DFT results

| crystal | space group | theory | second-order elastic constant C<sub>11</sub> [GPa] | second-order elastic constant C<sub>12</sub> [GPa] | second-order elastic constant C<sub>13</sub> [GPa] | second-order elastic constant C<sub>22</sub> [GPa] | second-order elastic constant C<sub>23</sub> [GPa] | second-order elastic constant C<sub>33</sub> [GPa] |
|---|---|---|---|---|---|---|---|---|
| InSb<sub>2</sub>S<sub>4</sub>Cl | C2/m, no. 12 | r2SCAN+rVV10 | 49.5 | 29.5 | 23.4 | 97.6 | 21.0 | 45.8 |